orthorhombic Sr2Cd2SbAsF2 (Pmma) by an optimally tuned hybrid (PBE-based, with a spin-orbit correction) → min. direct gap minus Eg (optimally tuned hybrid DFT) 0.00 eV